When a Cr-for-Mo substitution (Cr_{Mo}) in MoWS2Te2 (space group P-6m2) (1 out of 4) is calculated with r2SCAN, the calculated gap between filled and empty levels is 0.042 eV.
When Co5Pt2 (space group C2/m) is calculated with r2SCAN, the shortest distance between two atoms is 2.530 Å.